ThOsH6 (R-3m, #166) was studied in PBEsol, where its theoretical minimum vertical band gap equals 2.401 eV.